RaBaCe2As4 (Imma), temperature: 600, bands: hse06, carriers: holes, doping: 19 / perturbation theory (r²SCAN) / high-frequency dielectric constant used as input to AMSET: 14.2
CuCdAuSiTe4 (I-4), temperature: 300 / Boltzmann equation in PET-OMat, on a structure that the potential relaxed and DFT didn't / κC/(κP + κC) at room temperature (phonon BTE, ML potential): 22.72 % / 4-phonon scattering normalised by total scattering for heat-transporting modes at room temperature (phonon Boltzmann equation, MLFF): 33.1 % / MFP below which phonons contribute 50% of κ_lat at room temperature (ML potential, BTE): 6.5 nm / BTE-calculated a-axis lattice thermal conductivity κL at room temperature using a machine learning potential (MLP): 0.50 W/m·K / lattice thermal conductivity κb at room temperature from BTE calculations with an ML potential: 0.50 W/m·K / c-axis lattice thermal conductivity at room temperature from the Boltzmann transport equation with a machine-learned potential: 0.43 W/m·K
MgIrSbS3 (P2_1), (100) facet / r²SCAN+rVV10 / surface formation energy: 0.88 J/m^2
Na4Cu2GeSbS2 (I4/mmm) / r²SCAN, from the optical spectrum / Drude plasma frequency: 4.77 eV
V6PdBe (Pm-3) / r²SCAN / bulk modulus B0: 160 GPa
Ca6Sn2NF (Fm-3m) / AMSET without the carriers' screening of phonons (r²SCAN's bands fitted to HSE06's, with spin-orbit coupling) / Fröhlich scattering fraction for holes in the impurity-free crystal at 600 K: 98 % / p-type power factor anisotropy at 600 K (AMSET, best-axis peak over worst-axis value at the same doping): 1.0 / (S²σ)_max for hole doping along the highest-PF axis (AMSET, T = 600 K): 15.7 μW/(cm K²) / AMSET electrical conductivity at 600 K for a hole concentration of 10¹⁹ cm⁻³: 170 S/cm / AMSET-calculated mobility at 600 K for a hole concentration of 10¹⁹ cm⁻³: 106 cm² V⁻¹ s⁻¹
NASICON-type MnTi4(PO4)6 / HSE06 / calculated bandgap: 4.07 eV
Bi2CdTe4 (R-3m) / r²SCAN+rVV10 / bulk modulus B0: 33 GPa
CNOF5 (P1) / BSE on r²SCAN / nitrogen K-edge XANES linear dichroic signal: 24.16 Mb / Bethe-Salpeter exciton binding energy Eb of the first N 1s absorption peak: 9.7 eV
CdGa2O4 (Fd-3m), temperature: 300 / Boltzmann equation in PET-MAD, on a structure that the potential relaxed and DFT didn't / κC/(κP + κC) at room temperature (phonon BTE, ML potential): 6.96 % / 4-phonon scattering normalised by total scattering for heat-transporting modes at room temperature (phonon Boltzmann equation, MLFF): 4.4 % / MFP below which phonons contribute 50% of κ_lat at room temperature (ML potential, BTE): 54.9 nm / BTE-calculated a-axis lattice thermal conductivity κL at room temperature using a machine learning potential (MLP): 10.24 W/m·K / lattice thermal conductivity κb at room temperature from BTE calculations with an ML potential: 10.24 W/m·K / c-axis lattice thermal conductivity at room temperature from the Boltzmann transport equation with a machine-learned potential: 10.24 W/m·K
InAlN2 (Pna21) / r²SCAN, harmonic / highest phonon frequency calculated with r²SCAN: 801 cm^-1 / lowest cell-doubling phonon frequency (r2SCAN, negative if imaginary): 85 cm^-1 / top-to-bottom frequency ratio of the lowest-lying gap in the r2SCAN phonon spectrum (set to 1 in the absence of a gap): 1.40
double perovskite Ba2YSbO6 (Fm-3m) / r²SCAN / theoretical density: 6.44 g/cm³ / energy above the convex hull of competing phases: -110 meV per atom / cohesive energy of the solid: 5.73 eV per atom
Fe5O7 (F-43m) / r²SCAN+U / formation energy from the elements: -1.51 eV per atom
Cu8Al2Si (C2/m) / r²SCAN / bulk modulus B0: 153 GPa
Sr2Se7O16 (P1), temperature: 300 / Boltzmann equation in r²SCAN / average relative linewidth ⟨Γ/ω⟩ at room temperature from the r2SCAN phonon Boltzmann equation: 8.72 %
CaPtHf2O6 (Cmmm) / r²SCAN+rVV10 / calculated smallest direct gap: 2.05 eV
LuAlO3 (P63cm) / r²SCAN / elastic shear modulus: 102 GPa / Young's modulus of elasticity: 261 GPa
GdLuO2(O2) (Cm) / r²SCAN / net magnetic moment μ: 0.00 Bohr magnetons per atom
CdInAlS4 (Imma) / r²SCAN+rVV10 / calculated smallest direct gap: 1.04 eV
BiFeO3 (Cc) / HSE06 / formation energy from the elements: -1.43 eV per atom
VOF (Pnma), temperature: 300 / Boltzmann equation in the hybrid HSE06 (remark: without scattering by spins, k-mesh untested) / average lattice thermal conductivity at room temperature from the Boltzmann transport equation (HSE06): 16.11 W/m·K / phonon thermal conductivity κph at room temperature in the direction of poorest heat conduction, calculated with HSE06: 10.59 W/m·K / ratio of the largest to the smallest principal lattice thermal conductivity at room temperature calculated with the HSE06 hybrid functional: 2.5
double perovskite Bi2FeCrO6 / HSE06 (remark: with spin-orbit coupling) / energy above the convex hull of competing phases: 52 meV per atom
Au3NbTe4 (P-43m), temperature: 900, bands: hse06, doping: 19 / r²SCAN's bands fitted to HSE06's (with spin-orbit coupling) / band gap (+) or band overlap (−) of the band structure used, in HSE06 with SOC: 1.46 eV
BaCaMgTe3 (Cmcm) / r²SCAN / theoretical density: 4.63 g/cm³ / energy above the convex hull of competing phases: 30 meV per atom / cohesive energy of the solid: 3.78 eV per atom
Cu3WO6 (Pa-3), temperature: 300 / Boltzmann equation in r²SCAN+U (remark: without scattering by spins) / average lattice thermal conductivity at room temperature from the Boltzmann transport equation with r2SCAN+U: 1.50 W/m·K / r2SCAN+U BTE phonon thermal conductivity κph in the direction of poorest heat conduction at room temperature: 1.50 W/m·K / ratio of κph along the most conductive direction to that along the least conductive (300 K, Boltzmann equation, r²SCAN+U): 1.00
LiCu2As (F-43m), start: r²SCAN / G0W0 from r²SCAN / hot-electron lifetime at 2 eV (G0W0): 9.1 fs / single-shot GW inelastic MFP of excited electrons at 2 eV: 7.2 nm / τh at 2 eV (G₀W₀): 10.9 fs / G0W0 hole inelastic mean free path at 2 eV: 2.7 nm / single-shot GW inelastic MFP of excited electrons at 5 eV: 2.2 nm
Ra8Hg4Sn3Bi (Pm-3m) / GGA-PBEsol / bulk modulus B0: 26 GPa
FeP4 (C222_1) / r²SCAN / elastic shear modulus: 131 GPa / Young's modulus of elasticity: 303 GPa
LiZnTiVN4 (Pc) / r²SCAN / atomic volume: 11.5 Å3/atom
Li6Cd5SnSb4 (P1) / r²SCAN+rVV10 / net magnetic moment μ: 0.00 Bohr magnetons per atom
Pd17Ga5Th10O18 (I4/mmm) / r²SCAN / formation energy from the elements: -2.49 eV per atom
Ti5Si2P2 (Cmce) / GGA-PBEsol / formation energy from the elements: -1.10 eV per atom